## amorphous InGaZnO4 (cooled at 3 K/ps), Ga atom (neighbours O at 1.82, 1.85 and 1.94 Å; nearest metal Zn at 2.84 Å; 1.83 Å from the defect) with the most spin in its sphere at an O vacancy holding one H (charge 0; as H on metal; the missing O was bonded to 1 In, 1 Ga and 2 Zn; nearest metals Ga at 1.8 Å, Zn at 2.1 Å, In at 2.4 Å, Zn at 2.5 Å and Ga at 3.5 Å)
HSE06 on r²SCAN geometries results
remark: a learned potential made the glass; it may ionize in a larger cell; this form is never the stable one in HSE06
spin-up minus spin-down s-electron count in the atomic PAW sphere: 0.085 electrons
p spin population ρp inside the atom's PAW sphere: 0.099 electrons
local d spin magnetization in the PAW sphere: 0.014 electrons